Computed values

[BLYP] Hf₆NO in P3̄1c, No. 163, Zr at the Hf position, 8.33% Zr-doped: density of states within about 0.4 eV of the Fermi level = 0.593 states/eV per atom
[EAM (force field)] Fe₄Pd₃Pt₂ in Imm2, No. 44: bulk modulus = 193 GPa
[r²SCAN] HfIrGe (100) in Pnma, No. 62, film 6.5 angstroms in thickness: surface energy = 1.95 J/m²
[HSE06] Na₂CdTiO₄ in I4̄, No. 82, Pb at the Na position (site 2 of 2), 10% Pb-doped: calculated widest gap near the Fermi level = 3.019 eV, calculated gap between filled and empty levels = 0.910 eV, net spin moment of the cell = 1 μB, largest spin moment on one atom = 0.232 μB
[r²SCAN] μ-Ta₆Co₇ (101̄1), film 8.2 angstroms in thickness: mean distance to the nearest neighbour = 2.452 Å, distance between the film's outermost nuclei = 7.500 Å, shortest distance between two atoms = 2.338 Å
[PBEsol] Ba₄Sr₂Ca₃ (100) in C2/m, No. 12, film 9.4 angstroms in thickness: work function = 2.39 eV
[HSE06] Cd₂HgS₃ in Cm, No. 8, neutral missing S atom (site 4 of 6), 36-atom supercell, referenced to the pure elements (remark: doubtful: it includes the strain energy of another functional's geometry): formation energy = 1.97 eV
[r²SCAN] HfRhNiSn (110) in F4̄3m, No. 216, film 4.5 angstroms in thickness: work function = 4.11 eV
[PBEsol+SOC] Sc₃Zn₄Si₂ in P6̄2m, No. 189 (remark: doubtful: it includes the strain energy of another functional's geometry): formation energy = -0.61 eV per atom
[HSEsol+SOC] BaZnTiSe₄ (101) in P4/nbm, No. 125, film 9.6 angstroms in thickness: ionization energy = 5.73 eV
[PBEsol] MnFeCo2Ni4 in P-4m2, Li substituting for Mn, 1 in 4: substitution energy = 0.47 eV
[r²SCAN] Sr3Au2Ga4 in C2/m, (010) surface, 4.5 Å film: calculated band gap = 0.00 eV
[PBEsol] ScTiIrNi (110) in F4̄3m, No. 216, film 8.8 angstroms in thickness: surface energy = 1.63 J/m²
[PBEsol+DMFT] MnB₂GeO₆ in R3̄, No. 148: largest lasting moment of a d shell in the paramagnet = 4.875 μB, largest instantaneous moment of a d shell = 4.888 μB
[HSE06] Hf₃ZrC₂Sn₂ in P3m1, No. 156, neutral missing C atom (next to 3 Hf and 3 Zr), 32-atom supercell, referenced to the pure elements (remark: doubtful: it includes the strain energy of another functional's geometry): formation energy = 3.35 eV
[PBEsol] TiSbTe (100) in Immm, No. 71, film 11.1 angstroms in thickness: surface energy = 1.17 J/m²
[B1WC] SiC₂N₄ in Pn3̄m, No. 224, Cu at the Si position, 1 in every 4 substituted (remark: doubtful: the result may have an error that comes from the set-up or the analysis): calculated gap between filled and empty levels = 0.000 eV
[PBEsol] PdNi₃GeSi₃ in R3, No. 146, neutral Pd-on-Ni antisite defect, 32-atom supercell, referenced to the pure elements: formation energy = 0.12 eV
[HSE06] ScAgTe2 in R3m: calculated smallest direct gap = 1.876 eV
[BEEF-vdW] Zr₆C₃O₂ (110) in C2/m, No. 12, film 14.1 angstroms in thickness (remark: doubtful: it includes the strain energy of another functional's geometry): surface energy = 2.49 J/m²
[PBEsol] Nb₂Si₃C₅ in P3m1, No. 156, Sb at the Si position (site 3 of 3), 8.33% Sb-doped: density of states within about 0.4 eV of the Fermi level = 0.347 states/eV per atom
[WC] Ba9SrCa2 in P4/mmm: density of states within about 0.4 eV of the Fermi level = 1.097 states/eV per atom
[PBEsol] Pd₆SnSb₂ in P6̄2m, No. 189 (remark: doubtful): density of states within about 0.4 eV of the Fermi level = 0.363 states/eV per atom
[HSE12] ZrSnO₄ in I4₁/a, No. 88: calculated band gap = 5.60 eV
[PBEsol] MgY₃Pd₂CuAl₂ (010) in Amm2, No. 38, film 18.5 angstroms in thickness: work function = 3.08 eV
[PBEsol] Al₅Ga₃P₄As₄ in P1, No. 1: density = 4.610 g/cm³, mean distance to the nearest neighbour = 2.542 Å, lattice constant a = 6.964 Å, lattice constant b = 7.018 Å, lattice constant c = 7.275 Å, mean distance from Al to its 6 nearest neighbours = 2.582 Å
[HSE06] hexagonal tripotassium bismuthide (0001) in P6₃/mmc, No. 194, film 10.9 angstroms in thickness: surface energy = 0.18 J/m²
[r²SCAN] La₃GeS₂ (001) in Immm, No. 71, film 12.5 angstroms in thickness: density of states within about 0.2 eV of the Fermi level = 0.346 states/eV per atom
[r2SCAN+D3(BJ)] Hg₂TeO₄ in P2/c, No. 13: electron effective mass = 0.22 electron masses
[HSE06] HfRhPtIn (100) in I4̄m2, No. 119, film 4.2 angstroms in thickness: density of states within about 0.2 eV of the Fermi level = 0.308 states/eV per atom
[optPBE-vdW] Ti₄N in Pm3̄m, No. 221: bulk modulus = 156 GPa
[r²SCAN] ordered Mg₀.₂₅Cd₀.₇₅S in P4̄3m, No. 215: volume = 24.7 Å³ per atom